Ti2HfN3 (No. 12), -0.5% biaxial strain in the (010) plane by PET-OMat-S (machine-learned potential) -> strain energy 0.898 meV/atom, average in-plane stress (tensile positive) -2.775 GPa
H5NCl2 (Imm2), +1.8% shear strain between [010] and [001] by DFT-LDA -> strain energy 0.031 meV/atom, shear stress 0.043 GPa
PtSnTi2S8 (No. 156), -1.6% biaxial strain in the (0001) plane by r²SCAN+rVV10 -> strain energy 6.544 meV/atom, average in-plane stress (tensile positive) -3.150 GPa
MoSr3O6 (No. 14), -1% biaxial strain in the (100) plane by GGA-PBEsol -> strain energy 1.402 meV/atom, average in-plane stress (tensile positive) -1.371 GPa
ordered Hg0.6Zn0.4Se (No. 8), +1% uniaxial strain along [100] by vdW-DF2 -> strain energy 0.429 meV/atom, uniaxial normal stress (compression negative) 0.480 GPa
Ga2Na2SeTe3 (No. 42), -2.4% biaxial strain in the (010) plane by SevenNet-l3i5 (machine-learned potential) -> strain energy 5.487 meV/atom, average in-plane stress (tensile positive) -1.349 GPa
AuSi2 (No. 61), +3% shear strain between [100] and [001] by MACE-MPA-0 (machine-learned potential) -> strain energy -9.200 meV/atom, shear stress 0.408 GPa
BaZn2Bi2 (I4/mmm), +1% uniaxial strain along [110] by r2SCAN meta-GGA (remark: doubtful: the k-mesh, or the interpolation on it, may be too coarse) -> strain energy 0.009 meV/atom, uniaxial normal stress (compression negative) 0.017 GPa
Al4GaInSe6 (No. 8), +3.38% shear strain between [010] and [001] by r²SCAN+D3(BJ) -> strain energy 0.716 meV/atom, shear stress 0.270 GPa
V3CP (No. 63), +0.5% biaxial strain in the (001) plane by PET-OMat-S (machine-learned potential) -> strain energy 0.666 meV/atom, average in-plane stress (tensile positive) 1.864 GPa
Cd2Hg2Te3S (P1), -2% uniaxial strain along [001] by PET-OMAD-S (machine-learned potential) -> strain energy 0.750 meV/atom, uniaxial normal stress (compression negative) -0.371 GPa
Ti2Al2O7 (No. 15), +2.25% uniaxial strain along [001] by rigid-ion Morse (force field) -> strain energy 2.652 meV/atom, uniaxial normal stress (compression negative) 3.362 GPa
PtRu9 (No. 187), +3.6% shear strain between [1-100] and [11-20] by MACE-MPA-0 (machine-learned potential) -> strain energy 12.31 meV/atom, shear stress 7.753 GPa
CsPbBr3 (P4/mbm), -1.2% biaxial strain in the (001) plane by PET-MAD-S 1.6 (machine-learned potential) -> strain energy 1.534 meV/atom, average in-plane stress (tensile positive) -0.522 GPa
Ga4In3SbAs6 (No. 8), +1% biaxial strain in the (001) plane by GGA-PBEsol -> strain energy 1.815 meV/atom, average in-plane stress (tensile positive) 1.223 GPa
Mn5B2 (No. 15), +2% uniaxial strain along [010] by CHGNet 0.3.0 (machine-learned potential) -> strain energy 1.582 meV/atom, uniaxial normal stress (compression negative) 2.606 GPa